Computed values

With ωB97M-V/SMD//B3LYP-D4, we obtain for the aqueous first transition state for cleaving the In-As bond of In(OH)₂(H₂O)-AsH₂ (an InAs cluster) by acid hydrolysis involving H₃O⁺ (4 further explicit waters, etchant at 1 mol/L, hydrolysis; at this point: 3 H transfers) a In-As Wiberg bond order (bond to the leaving group) of 0.77, an intrinsic atomic orbital charge on the central In of 1.40 e and an intrinsic atomic orbital charge on the leaving As of 0.06 e.

Calculations on the intermediate in H₃O⁺-mediated acid hydrolysis of the In-As bond of In(OH)₂(H₂O)-AsH₂, an InAs cluster model, in aqueous solution (no further explicit waters, etchant at 1 mol/L, hydrolysis; at this point: with the bond whole and no new group other than water on the metal) with ωB97M-V/SMD//B3LYP-D4 yield a In-As Wiberg bond order (bond to the leaving group) of 0.62, an intrinsic atomic orbital charge on the central In of 1.49 e and an intrinsic atomic orbital charge on the leaving As of 0.34 e.